Simulation summary

Q: What does r²SCAN + spin-orbit coupling give for p-type conduction in wolframite InTaO4 (P2/c, No. 13)?
A: The thermoelectric power at 300 K and a carrier density of 1e+18 cm⁻³ is 698 μV K⁻¹, the thermoelectric power at 300 K and a carrier density of 1e+19 cm⁻³ is 500 μV K⁻¹, the thermoelectric power at 300 K and a carrier density of 1e+20 cm⁻³ is 309 μV K⁻¹ and the thermoelectric power at 300 K and a carrier density of 1e+21 cm⁻³ is 159 μV K⁻¹.

Q: What does HSE06 + spin-orbit coupling give for p-type conduction in InS (R3m, No. 160)?
A: The thermoelectric power at 300 K and a carrier density of 1e+18 cm⁻³ is 466 μV K⁻¹, the thermoelectric power at 300 K and a carrier density of 1e+19 cm⁻³ is 271 μV K⁻¹, the thermoelectric power at 300 K and a carrier density of 1e+20 cm⁻³ is 104 μV K⁻¹ and the thermoelectric power at 300 K and a carrier density of 1e+21 cm⁻³ is 25 μV K⁻¹.

Task: estimate the HSE06 + spin-orbit coupling result for electron carriers in Ca2YBiO6 (R3, No. 146).
Answer: thermoelectric power at 300 K and a carrier density of 1e+18 cm⁻³ -442 μV K⁻¹, thermoelectric power at 300 K and a carrier density of 1e+19 cm⁻³ -250 μV K⁻¹, thermoelectric power at 300 K and a carrier density of 1e+20 cm⁻³ -105 μV K⁻¹ and thermoelectric power at 300 K and a carrier density of 1e+21 cm⁻³ -64 μV K⁻¹

Q: What does HSE06 + spin-orbit coupling give for p-type conduction in ordered Cd0.75Zn0.25Se (P-43m, No. 215)?
A: The thermoelectric power at 300 K and a carrier density of 1e+18 cm⁻³ is 512 μV K⁻¹, the thermoelectric power at 300 K and a carrier density of 1e+19 cm⁻³ is 317 μV K⁻¹, the thermoelectric power at 300 K and a carrier density of 1e+20 cm⁻³ is 140 μV K⁻¹ and the thermoelectric power at 300 K and a carrier density of 1e+21 cm⁻³ is 45 μV K⁻¹.